Computed values

PBE0@PBE gives ordered LiTa0.5Nb0.5O3 in C2 (-1% uniaxial strain parallel to [010]) a computed band gap of 6.46 eV.
PBEsol gives O2Si in C2/c a computed band gap of 5.65 eV. In the lab, O2Si (phase not stated) shows a band gap of 9.0 eV (300 K).
PW91 gives AlCuN2Rb in P-4m2 (+1% biaxial strain parallel to (001)) a computed band gap of 0.00 eV.
PBEsol+D3(BJ) predicts that SiS2-type BeBr2 (-3% uniaxial strain parallel to [001]) has a computed band gap of 5.22 eV.
PBEsol predicts that BiInSr in P63/mmc has a computed band gap of 0.00 eV.
PBE gives Ge3NiPt3Si in Pm a computed band gap of 0.00 eV.
HSE06@PBE predicts that Mo2SeTe3 in P3m1 (+2% uniaxial strain along [0001], other dimensions held) has a computed band gap of 1.10 eV.
PBE0@PBE gives BrGa2P in R3m a computed band gap of 2.51 eV.
LAK predicts that fcc Ru has a computed band gap of 0.00 eV. In experiments on Ru (hexagonal, P63/mmc), the band gap is 0 eV (a metal, no gap).
r2SCAN predicts that Br3Si in C2/m (shear strain of +2.25% between the [100] and [010] directions) has a computed band gap of 4.52 eV.
HSE06@PBE gives an ultrathin sheet of SeTeW (biaxially strained in plane by +4.8%) a computed band gap of 1.01 eV.
GW (G₀W₀@PBE) predicts that Ga5AlN6 in P3m1 (-1.2% biaxial strain in the (0001) plane) has a computed band gap of 3.48 eV.